According to r2SCAN with HSE06 band edges, interstitial La in La2Zr2O7 (C2/m) (remark: further charges may be stable) has an unpaired-spin count for q = +3 of 0.00, an unpaired-spin count for q = +2 of 1, an unpaired-spin count for q = +1 of 0.00 and an unpaired-spin count for q = -2 of 1.
According to r2SCAN with HSE06 band edges, a missing Ca atom in Ca9CdO10 (C2/m) (site 2a at 0 0 0, in the growth that favours it most) has a formation energy with the Fermi level at midgap of 0.65 eV.